{"formula": "gas-phase reaction SiH3(NHEt) → SiH3(NH2) + C2H4", "xc": "CCSD(T)//PBE0-D3(BJ)", "remark": "not checked against measurements", "one-step activation enthalpy at 298 K [kJ/mol]": 297.0}
{"formula": "a-Al2O3 (7.2 OH/nm²)", "case": "MoO2Cl2 adsorbed on a full inhibitor layer of 1-octanethiol (bound by OctSH + OH* → C8H17S* + H2O; 4.5 per nm²), 1.11 nm² cell, gas at 10 Pa", "xc": "transition-state theory on rev-vdW-DF2//r2SCAN+rVV10", "remark": "not checked against measurements; one patch of a glass that a learned potential made; the slab has a lower form; with estimated vibrations", "common logarithm of the fraction of sites occupied by the intact molecule at equilibrium at 400 °C, disregarding reactions": -11.0}
{"formula": "polar orthorhombic (Pca2_1) Hf0.5Zr0.5O2, Al on 6.25% of cation sites, Ga on 6.25% of cation sites, compensating O vacancies on 3.12% of O sites", "case": "stress-free, one quasi-random Hf14Zr14Al2Ga2O62 cell, uniform polarization reversal with oxygen crossing the cation planes, through Pbcm", "xc": "DFT (LDA)", "remark": "the same calculation in r2SCAN+rVV10 missed its lab check; the polar phase is strongly distorted; includes an atom's hop to another site; real films switch at far lower fields", "intrinsic Ec from the steepest slope of the path (forward) [MV/cm]": 22.8, "Ec,int from the path's maximum slope, backward direction [MV/cm]": 13.8}
{"formula": "lone aluminum atom on a free-standing one-layer 1T-TiS2 membrane with one missing S atom in the top face", "xc": "HSE06+rVV10 on r2SCAN+rVV10 geometries", "remark": "not checked against measurements", "through-sheet diffusion barrier from above, starting at the landing site [eV]": 1.48, "ΔE‡ for upward passage through the sheet, relative to the landing site on the lower face [eV]": 1.57}
{"formula": "Si-I", "case": "N_Si-O_i complex, charge +1, Cs symmetry", "xc": "PBEsol at r2SCAN's lattice", "⟨d(O–Si)⟩ (defect O, 2 neighbors, 64-site cell, 1 k-point) [angstrom]": 1.640, "⟨d(N–Si)⟩ (defect N, 2 neighbors, 64-site cell, 1 k-point) [angstrom]": 1.947}
{"formula": "Y on Se's site in free-standing monolayer 2H-MoSe2", "xc": "rev-vdW-DF2", "remark": "a lower bound, as the guest's own compounds aren't counted; not checked against measurements", "neutral defect formation energy under Mo-rich conditions, with μ_Y referenced to hcp Y [eV]": 0.46, "neutral defect formation energy under Se-rich conditions, with μ_Y referenced to hcp Y [eV]": 1.38}
{"formula": "yttrium–xenon neutral-atom pair in isolation", "case": "lowest electronic state found", "xc": "scalar-relativistic r2SCAN", "HOMO energy at 2.4 Å [eV]": -2.62, "HOMO energy at 2.6 Å [eV]": -2.72, "HOMO energy at 2.8 Å [eV]": -2.82, "HOMO energy at 3 Å [eV]": -2.89, "HOMO energy at 3.25 Å [eV]": -2.98, "HOMO energy at 3.5 Å [eV]": -3.04}
{"formula": "Ga1 In1 O4 Zn1", "sg": "#160", "case": "Fe_Zn, ordered model, charge +2, 4 unpaired electrons, no free-carrier scattering, 1e20 defects/cm³", "xc": "PBEsol (partly with r2SCAN force constants) + T-matrix and Boltzmann transport", "remark": "the same calculation in r2SCAN missed its lab check on dopants that give free carriers; the defect's scattering is probably a little low; leaves out scattering by the defect's spin or reorientation; the real, disordered material conducts heat much less well", "mean inverse phonon lifetime at 0.5 THz from defect-induced force-constant changes alone [ns⁻¹]": 0.038, "mean inverse phonon lifetime at 1 THz from defect-induced force-constant changes alone [ns⁻¹]": 0.54, "mean inverse phonon lifetime at 1.5 THz from defect-induced force-constant changes alone [ns⁻¹]": 4.5, "mean inverse phonon lifetime at 2 THz from defect-induced force-constant changes alone [ns⁻¹]": 120, "mean inverse phonon lifetime at 3 THz from defect-induced force-constant changes alone [ns⁻¹]": 41, "mean inverse phonon lifetime at 4 THz from defect-induced force-constant changes alone [ns⁻¹]": 57}